First-principles data

We ran DFT (r2SCAN) on orthorhombic intermetallic MgZrSn (Pnma) and found that its nearest-neighbour bond length d(Mg–Sn) is 2.76 Å and its nearest-neighbour bond length d(Zr–Sn) is 2.98 Å.
We ran DFT (r2SCAN) on Ho(TeO3)Cl (Pnma) and found that its mean Bader charge on holmium atoms is 2.25 e, its mean Bader charge on tellurium atoms is 2.39 e, its mean Bader charge on chlorine atoms is -0.78 e and its mean Bader charge on oxygen atoms is -1.29 e.
We ran DFT (r2SCAN) on hexagonal intermetallic Sc₄Pt₂Sn (P6₃/mmc) and found that its spectral position of the reflectivity minimum is 410 nm and its R_min at the reflectivity dip is 36 %.
When monoclinic CaLa₂FeO₆ (calcium lanthanum iron oxide) (C2/m) is calculated with r2SCAN+U shifted to the HSE06 gap, the long-wavelength refractive index is 2.21, the high-frequency relative permittivity is 4.89, the refractive index n (λ = 589 nm) is 2.34, the Δn(λ → ∞) is 0.246, the optical anisotropy Δn (589 nm) is 0.339 and the direct-transition absorption onset at α = 1 × 10⁴ cm⁻¹ is 2.42 eV.
When Ba3Ca2Mg2Au4 (P-3m1) is calculated with DFT (r2SCAN), the absorptive part of the interband relative permittivity at 0.5 eV is 58, the absorptive part of the interband relative permittivity at 0.75 eV is 43, the absorptive part of the interband relative permittivity at 1 eV is 36, the absorptive part of the interband relative permittivity at 1.25 eV is 28, the absorptive part of the interband relative permittivity at 1.5 eV is 21 and the absorptive part of the interband relative permittivity at 2 eV is 10.
We ran r2SCAN+rVV10 on monoclinic RbAgBaBr₄ (rubidium silver barium bromide) (P2₁/m) and found that its electron DOS mass m_de is 0.39 mₑ, its effective density of states at the conduction band edge at room temperature is 6.2e+18 cm^-3, its energy separation to the next conduction band is 1.27 eV, its hole effective mass is 1.6 mₑ, its hole DOS effective mass is 4.5 mₑ and its valence-band effective DOS at room temperature is 2.4e+20 cm^-3.
When ZrTiB4 (P6/mmm) is calculated with DFT (r2SCAN), the modulus of elasticity in shear is 251 GPa, the Young's modulus is 564 GPa, the Poisson ratio is 0.12, the D_calc is 5.37 g/cc, the bulk modulus B is 249 GPa and the universal anisotropy index A^U is 0.15.
We ran DFT (r2SCAN) on orthorhombic K₃GaH₆ (potassium gallium hydride) (Cmc2₁) and found that its nearest-neighbour bond length d(Ga–H) is 1.58 Å and its nearest-neighbour bond length d(K–H) is 2.76 Å.
When rhombohedral intermetallic Zr₃TaZn₈ (R3m) is calculated with DFT (r2SCAN), the smallest zinc–zinc separation d_min is 2.53 Å, the nearest-neighbour bond length d(Zr–Zn) is 2.95 Å and the nearest-neighbour bond length d(Ta–Zn) is 2.97 Å.
We ran DFT (r2SCAN) on orthorhombic intermetallic Hf₆NbZn₅ (Immm) and found that its absorption cross section per unit volume of a small sphere in water from 400 to 700 nm is 12 μm²/μm³ and its absorption cross section per unit volume of a small sphere in water from 700 to 1350 nm is 4.2 μm²/μm³.
We ran DFT (r2SCAN) on Cu2PS4 (I-42m) and found that its volume scaling exponent of the magnetic moment is 1.42 and its bulk modulus B is 48.8 GPa.
When Cs2KSn2F7 (C2/m) is calculated with DFT (r2SCAN), the VB1–VB2 splitting is 0.26 eV.
When Ag3TeSe2 (P21/m) is calculated with r2SCAN+rVV10, the elastic stiffness C11 is 51.7 GPa, the elastic stiffness C12 is 43.3 GPa, the elastic stiffness C13 is 23.5 GPa, the elastic stiffness C22 is 84.3 GPa, the elastic stiffness C23 is 30.5 GPa and the elastic stiffness C33 is 65.3 GPa.
When orthorhombic RaGdAgTe₃ (radium gadolinium silver telluride) (Cmcm) is calculated with r2SCAN+rVV10, the largest local spin moment inside an integration sphere is 7.02 Bohr magnetons, the average spin splitting in the highest 1 eV of occupied states is 0.010 eV, the avg. spin splitting (CBM to CBM + 1 eV) is 0.003 eV and the energy difference E_non-AM − E_AM between the most stable non-altermagnetic and altermagnetic orders is -0.1 meV per magnetic atom.
We ran r2SCAN+rVV10 shifted to the HSE06 gap on monoclinic PuBr₃·6H₂O (P2/c) and found that its direct-transition absorption onset at α = 1 × 10⁴ cm⁻¹ is 4.23 eV, its calculated excess of the optical onset over the energy gap is 0.67 eV, its direct-transition absorption onset at α = 10 × 10⁴ cm⁻¹ is 6.42 eV, its direct contribution to the absorption coefficient at 589 nm is 0.00 per μm and its maximum theoretical PV efficiency for a 0.5-micrometer-thick absorber (direct absorption only) is 0.2 %.
We ran DFT (r2SCAN) on tetragonal LaScSi (lanthanum scandium silicide) (P4/nmm) and found that its magnetization M is 0.5 μB/atom.